First-principles data

DFT (r2SCAN) predicts that LaPt4Zn6 (P-6m2) has an ε′(633 nm) of -13 and an imaginary part of the relative permittivity at 633 nm of 19.

r2SCAN+rVV10 predicts that La6SiSe2S3 (C2/m) has an ε′(633 nm) of 0.63 and an imaginary part of the relative permittivity at 633 nm of 5.4.

DFT (r2SCAN) gives TiNb2Mo6 (P-1) an ε′(633 nm) of -4.9 and an imaginary part of the relative permittivity at 633 nm of 27.

r2SCAN+rVV10 predicts that La6SiP2Te3 (C2/m) has an ε′(633 nm) of 6.5 and an imaginary part of the relative permittivity at 633 nm of 3.8.

DFT (r2SCAN) predicts that VCrCoGa (F-43m) has an ε′(633 nm) of 22 and an imaginary part of the relative permittivity at 633 nm of 27.

DFT (r2SCAN) predicts that SrPdAgSi2 (I-4m2) has an ε′(633 nm) of -6.1 and an imaginary part of the relative permittivity at 633 nm of 10.

DFT (r2SCAN) gives Fe4Ir2AlSi (P-4m2) an ε′(633 nm) of -0.72 and an imaginary part of the relative permittivity at 633 nm of 34.

DFT (r2SCAN) gives HoPd3S4 (Pm-3n) an ε′(633 nm) of 13 and an imaginary part of the relative permittivity at 633 nm of 14.

DFT (r2SCAN) gives Y6AsP3S2 (C2/m) an ε′(633 nm) of 6.1 and an imaginary part of the relative permittivity at 633 nm of 3.0.

DFT (r2SCAN) gives CaPd8Al4 (I4/mmm) an ε′(633 nm) of -7.7 and an imaginary part of the relative permittivity at 633 nm of 14.

DFT (r2SCAN) gives TiTc (Pm-3m) an ε′(633 nm) of 7.6 and an imaginary part of the relative permittivity at 633 nm of 17.

DFT (r2SCAN) predicts that Mo2Rh2Pt (C2/c) has an ε′(633 nm) of -0.97 and an imaginary part of the relative permittivity at 633 nm of 41.

DFT (r2SCAN) predicts that YAu2Zn2Ga (P-3m1) has an ε′(633 nm) of -14 and an imaginary part of the relative permittivity at 633 nm of 21.

DFT (r2SCAN) gives BaPd2Si (R-3m) an ε′(633 nm) of -2.5 and an imaginary part of the relative permittivity at 633 nm of 11.

DFT (r2SCAN) gives TaNbAuC (R3m) an ε′(633 nm) of 1.8 and an imaginary part of the relative permittivity at 633 nm of 19.

r2SCAN+rVV10 gives Y2BiAs (R-3m) an ε′(633 nm) of 7.4 and an imaginary part of the relative permittivity at 633 nm of 10.

DFT (r2SCAN) predicts that Zr4Ni2S (C2/m) has an ε′(633 nm) of -1.9 and an imaginary part of the relative permittivity at 633 nm of 19.

DFT (r2SCAN) gives SrZnGa2Sn (Imm2) an ε′(633 nm) of -0.01 and an imaginary part of the relative permittivity at 633 nm of 23.

DFT (r2SCAN) gives Ba2Mg6Zn (C2/m) an ε′(633 nm) of -12 and an imaginary part of the relative permittivity at 633 nm of 14.

r2SCAN+rVV10 gives Ba2Zn2I (R-3m) an ε′(633 nm) of -1.7 and an imaginary part of the relative permittivity at 633 nm of 7.0.

DFT (r2SCAN) gives La3Mg2Ga (Cmmm) an ε′(633 nm) of -5.4 and an imaginary part of the relative permittivity at 633 nm of 21.

DFT (r2SCAN) gives Ba2AgSn (Fm-3m) an ε′(633 nm) of 4.9 and an imaginary part of the relative permittivity at 633 nm of 13.

DFT (r2SCAN) gives Cs2NaCdF6 (Fm-3m) an ε′(633 nm) of 3.7 and an imaginary part of the relative permittivity at 633 nm of 5.4.

DFT (r2SCAN) gives PtInTe (Pca21) an ε′(633 nm) of 10 and an imaginary part of the relative permittivity at 633 nm of 15.

DFT (r2SCAN) gives Sr2GaAl3 (Pmm2) an ε′(633 nm) of -2.9 and an imaginary part of the relative permittivity at 633 nm of 9.9.

DFT (r2SCAN) predicts that Hf4AlGe (I422) has an ε′(633 nm) of 4.5 and an imaginary part of the relative permittivity at 633 nm of 15.

DFT (r2SCAN) predicts that Cu10Ge3 (P63/m) has an ε′(633 nm) of -15 and an imaginary part of the relative permittivity at 633 nm of 24.

DFT (r2SCAN) gives MgRuCuGa (F-43m) an ε′(633 nm) of -4.7 and an imaginary part of the relative permittivity at 633 nm of 12.

DFT (r2SCAN) gives BaMgAg (Pnma) an ε′(633 nm) of -9.0 and an imaginary part of the relative permittivity at 633 nm of 12.

DFT (r2SCAN) predicts that LaMgAuSi2 (I-4m2) has an ε′(633 nm) of 7.1 and an imaginary part of the relative permittivity at 633 nm of 17.

DFT (r2SCAN) gives ScCo3B (Pm-3m) an ε′(633 nm) of 2.0 and an imaginary part of the relative permittivity at 633 nm of 24.

DFT (r2SCAN) gives YIrCuGe2 (I-4m2) an ε′(633 nm) of 0.53 and an imaginary part of the relative permittivity at 633 nm of 10.